{"compound": "MgPt7Ge2", "space_group": "I4/mmm", "method": "DFT-r2SCAN", "Pt–Ge nearest-neighbor distance [Å]": 2.49, "Mg–Pt nearest-neighbor distance [Å]": 2.81, "shortest Pt–Pt bond length [Å]": 2.81}
{"compound": "KLuS2", "space_group": "P63/mmc", "method": "r2SCAN+rVV10", "Lu–S nearest-neighbor distance [Å]": 2.70, "K–S nearest-neighbor distance [Å]": 3.15}
{"compound": "WF5", "space_group": "C2/c", "method": "r2SCAN+U+rVV10", "W–F nearest-neighbor distance [Å]": 1.85}
{"compound": "La3PtCu", "space_group": "P-1", "method": "DFT-r2SCAN", "shortest Cu–Cu bond length [Å]": 2.53, "La–Pt nearest-neighbor distance [Å]": 2.89}